Computed values

Q: What does r2SCAN+rVV10 with HSE06 band edges give for Ni(111) on TiO2(101) (rutile structure)?
A: The φ_Bn is 0.588 eV.
Experimentally, Ni on TiO2 (rutile) has a Schottky barrier for electrons of 1.1 eV (film, 298 K, effective barrier, thermally grown oxide on Ti, current-voltage).

Q: What does r2SCAN+rVV10 with HSE06 band edges give for hexagonal Mg(10-10) on a tetragonal Nd2O2Te(103) substrate (remark: this method failed a lab check: a barrier's change between two metals on one substrate; 4f levels left out)?
A: The φ_Bn is 0.685 eV and the φ_Bp is 1.49 eV.

Q: What does r2SCAN+rVV10 with HSE06 band edges give for orthorhombic WTe2(001) on a rhombohedral Sr2NBr(10-14) substrate (remark: this method failed a lab check: a barrier's change between two metals on one substrate)?
A: The φ_Bn is 2.30 eV and the φ_Bp is 0.576 eV.

Task: estimate the r2SCAN+rVV10 with HSE06 band edges result for Zn(0001) on ZrO2(−111) (baddeleyite structure).
Answer: φ_Bn 1.28 eV

Task: estimate the r2SCAN+rVV10 with HSE06 band edges result for Fm-3m Pb(110) on Pmn21 AgCd2GaS4(100) (remark: this method failed a lab check: a barrier's change between two metals on one substrate).
Answer: φ_Bn 0.650 eV and φ_Bp 1.58 eV

Q: What does r2SCAN+rVV10 with HSE06 band edges give for the PdBi2/single-layer ZrS2 junction (remark: this method failed a lab check: a barrier's change between two contacts, against spectra)?
A: The φ_Bn is 0.276 eV and the φ_Bp is 1.71 eV.

Task: estimate the r2SCAN+rVV10 with HSE06 band edges result for Cu3Au-type HfIr3(100) on an orthorhombic antiperovskite Ba3GeO(010) substrate (remark: this method failed a lab check: a barrier's change between two metals on one substrate).
Answer: φ_Bn 1.05 eV and φ_Bp -0.468 eV

Task: estimate the r2SCAN+rVV10 with HSE06 band edges result for face-centered cubic Au(110) on a trigonal La2O3(01-11) substrate, fit 4 (remark: this method failed a lab check: a barrier's change between two metals on one substrate).
Answer: φ_Bn 2.87 eV and φ_Bp 2.40 eV

Task: estimate the r2SCAN+rVV10 with HSE06 band edges result for tetragonal VNi3(001) on a zinc-blende BN(110) substrate (remark: this method failed a lab check: a barrier's change between two metals on one substrate).
Answer: φ_Bn 3.00 eV and φ_Bp 2.80 eV

Task: estimate the r2SCAN with hybrid band edges result for an Al0.6La0.4O1.5 gate dielectric on GaN (remark: a learned potential made the glass; this method failed a lab check: barrier for electrons).
Answer: electron injection barrier 2.22 eV

Q: What does r2SCAN+rVV10 with HSE06 band edges give for Pm-3m TiIr3(110) on P21/m ZrSe3(001) (remark: this method failed a lab check: a barrier's change between two metals on one substrate)?
A: The φ_Bn is -0.00763 eV and the φ_Bp is 0.954 eV.

Q: What does r2SCAN+rVV10 with HSE06 band edges give for monolayer PtSe2 on Fe(110) (remark: this method failed a lab check: a barrier's change between two contacts, against spectra)?
A: The φ_Bn is 1.15 eV and the φ_Bp is 0.595 eV.

Task: estimate the r2SCAN+rVV10 with HSE06 band edges result for face-centered cubic Rh(111) on a hexagonal CdS(10-10) substrate (remark: this method failed a lab check: a barrier's change between two metals on one substrate).
Answer: φ_Bn 0.352 eV and φ_Bp 1.84 eV
Measurements on Rh on CdS find a Schottky barrier for electrons of 0.75 eV (n-type, in hydrogen atmosphere).

Q: What does r2SCAN+rVV10 with HSE06 band edges give for Pnma PdGe(011) on P3121 GeO2(10-10) (remark: this method failed a lab check: a barrier's change between two metals on one substrate)?
A: The φ_Bn is 2.25 eV and the φ_Bp is 3.18 eV.

Q: What does r2SCAN+rVV10 with HSE06 band edges give for face-centered cubic Au(100) on an orthorhombic In4Se3(010) substrate (remark: this method failed a lab check: a barrier's change between two metals on one substrate)?
A: The φ_Bn is 0.303 eV and the φ_Bp is 0.320 eV.

Task: estimate the r2SCAN+rVV10 with HSE06 band edges result for hexagonal WN(0001) on a trigonal Tm2O2S(0001) substrate (remark: this method failed a lab check: a barrier's change between two metals on one substrate; 4f levels left out).
Answer: φ_Bn 1.46 eV and φ_Bp 2.68 eV